Calculated properties

## Y2ICl5 in Amm2
r2SCAN+rVV10 results
density: 2.99 g/cm^3
decomposition energy (negative if stable): 104 meV/atom
cohesive energy per atom: 4.50 eV atom⁻¹

## CsAgBr3 in I4/mcm
r2SCAN results
mean atomic volume: 32.4 A^3/atom

## ScNi2H6 in P6/mmm
r2SCAN results
magnetic moment: 0.00 Bohr magnetons per atom

## CsHgP in P6_3/mmc
r2SCAN+rVV10 results
density: 6.34 g/cm^3
decomposition energy (negative if stable): 72 meV/atom
cohesive energy per atom: 2.08 eV atom⁻¹
N(EF): 0.02 per eV per atom

## CrV4N5 in P-6m2
PBE results
magnetic moment: 0.00 Bohr magnetons per atom

## SrSb2O6 in P6_3/mcm
r2SCAN results
magnetic moment: 0.00 Bohr magnetons per atom

## K2LiCoH6 in Fm-3m
PBEsol results
mean atomic volume: 10.9 A^3/atom

## Cs4BaBr6 in R-3c
r2SCAN+rVV10 results
calculated Eg: 4.92 eV

## Ge2H6BrCl in Cm
r2SCAN+D4 results
mean atomic volume: 16.9 A^3/atom

## YAuO2 in R-3m
r2SCANh results
calculated Eg: 3.62 eV

## Ba3RhO5 in P4/mmm
r2SCAN results
remark: the magnetic order is undecided
largest site-resolved magnetic moment: 0.57 μB
μ0M: 0.00 T
modulus of the electron spin polarization P(EF): 0.0 %
ferromagnetic stabilization energy relative to the lowest competing magnetic order: -1 meV per magnetic atom

## Mn2FeAuTe4 in P222_1
r2SCAN results
magnetic moment: 0.00 Bohr magnetons per atom

## RbFeSeBr2 in Pbcm
r2SCAN+rVV10 results
magnetic moment: 0.00 Bohr magnetons per atom

## MgBeH4 in I-4
r2SCANh results
calculated smallest valence-to-conduction band separation at the same k-point: 6.92 eV
density: 0.94 g/cm^3

## Li4VI6F in Cm
r2SCAN+U+rVV10 results
mean atomic volume: 29.2 A^3/atom

## Rb2SF6 in Pc
diffusion Monte Carlo on cohesion (with LDA's fixed nodes) results
atomisation energy per atom calculated with diffusion QMC: 3.19 eV atom⁻¹

## Sc2SeS2 in Immm
r2SCAN+rVV10 results
density: 3.44 g/cm^3
cohesive energy per atom: 5.58 eV atom⁻¹

## BaPd in Cmcm
r2SCAN results
density: 6.61 g/cm^3
decomposition energy (negative if stable): 9 meV/atom
cohesive energy per atom: 3.65 eV atom⁻¹
N(EF): 0.14 per eV per atom

## Li2CeF6 in P-31m
r2SCAN results
formation energy: -3.63 eV atom⁻¹

## double perovskite Sr2CuTeO6
r2SCAN results
density: 6.12 g/cm^3
decomposition energy (negative if stable): -5 meV/atom
cohesive energy per atom: 4.71 eV atom⁻¹

## HgHfS2 in R-3m
r2SCAN+rVV10 results
formation energy: -1.31 eV atom⁻¹

## TiPtAl in P-62m
r2SCAN results
magnetic moment: 0.00 Bohr magnetons per atom

## MnAl2Te4 in I-42m
r2SCAN+rVV10 results
largest site-resolved magnetic moment: 4.35 μB
μ0M: 0.00 T
ferromagnetic stabilization energy relative to the lowest competing magnetic order: -8 meV per magnetic atom

## Cs2CuB2O5 in Cc
r2SCAN+rVV10 results
formation energy: -2.04 eV atom⁻¹

## CaRhSn2 in Cmcm
PBE results
formation energy: -0.65 eV atom⁻¹

## RbTl(SO4)2 in R32
r2SCAN results
magnetic moment: 0.00 Bohr magnetons per atom

## Ti2BN in Cmcm
r2SCAN results
density: 4.96 g/cm^3
cohesive energy per atom: 6.53 eV atom⁻¹
N(EF): 0.35 per eV per atom

## Cs6Cu2F9 in Cm
PBE results
calculated Eg: 1.42 eV

## PtPb2 in I4/mcm
PBE results
formation energy: -0.14 eV atom⁻¹

## Rb5Te3 in I4/m
HSE06 results
calculated smallest valence-to-conduction band separation at the same k-point: 1.16 eV

## Tl2V2HBr5 in Cm
r2SCAN+U+rVV10 results
calculated Eg: 2.41 eV

## cubic perovskite RbFeF3
r2SCAN results
magnetic moment: 0.00 Bohr magnetons per atom
observed: RbFeF3 (phase not stated): saturation moment per atom = 0.103 μB (1.46 K, weak spontaneous moment)